Ca2InCoO5 (calcium indium cobalt oxide) (space group Cc, no. 9) by PBE+U => unit-cell edge length a 16.59 Å, cell parameter along the b axis 5.621 Å, lattice parameter c 5.412 Å, conventional unit cell angle β 109.0 °
intermetallic AgCuIn (space group P3m1, no. 156) by DFT (PBE) => unit-cell edge length a 4.555 Å, lattice parameter c 2.947 Å, ρ_calc 8.976 g cm⁻³, nearest-neighbor distance averaged over all atoms 2.749 Å
TiMoRu6 (space group P-6m2), -0.8% biaxial strain in the (11-20) plane by DFT (PBEsol) => unit-cell edge length a 5.427 Å, lattice parameter c 4.253 Å, ρ_calc 11.39 g cm⁻³, nearest-neighbor distance averaged over all atoms 2.639 Å, distance from titanium to the closest atom in its first coordination shell 2.629 Å, first-shell Ti bond distance (max.) 2.747 Å
ZrSnO4 (zirconium tin oxide) (space group C2, no. 5) by r2SCAN meta-GGA => unit-cell edge length a 10.50 Å, cell parameter along the b axis 5.737 Å, lattice parameter c 9.870 Å, ρ_calc 3.066 g cm⁻³, nearest-neighbor distance averaged over all atoms 1.944 Å, conventional unit cell angle β 93.46 °
Ga2Al2N3As (space group P3m1, no. 156) by DFT (PBE) => unit-cell edge length a 3.350 Å, lattice parameter c 11.35 Å, ρ_calc 4.672 g cm⁻³, nearest-neighbor distance averaged over all atoms 1.993 Å, distance from gallium to the closest atom in its first coordination shell 1.985 Å, first-shell Ga bond distance (max.) 2.028 Å
Nb8CN7 (space group C2/m, no. 12), [100] axis strained uniaxially by +1% by r2SCAN meta-GGA => unit-cell edge length a 10.44 Å, cell parameter along the b axis 5.953 Å, lattice parameter c 7.610 Å, ρ_calc 8.232 g cm⁻³, nearest-neighbor distance averaged over all atoms 2.206 Å, distance from niobium to the closest atom in its first coordination shell 2.201 Å
ordered Hf0.5Zr0.5O2 (space group Pmmn, no. 59), under biaxial strain of -0.75% in the (001) plane by r2SCAN meta-GGA => unit-cell edge length a 3.555 Å, cell parameter along the b axis 3.555 Å, lattice parameter c 10.44 Å, ρ_calc 8.405 g cm⁻³, nearest-neighbor distance averaged over all atoms 2.056 Å, distance from oxygen to the closest atom in its first coordination shell 2.049 Å
InGaAlAs3 (indium gallium aluminum arsenide) (space group P3m1, no. 156), under biaxial strain of -4.5% in the (0001) plane by DFT (PBE) => unit-cell edge length a 3.967 Å, lattice parameter c 21.01 Å, ρ_calc 5.059 g cm⁻³, nearest-neighbor distance averaged over all atoms 2.475 Å, distance from arsenic to the closest atom in its first coordination shell 2.448 Å, first-shell As bond distance (max.) 2.652 Å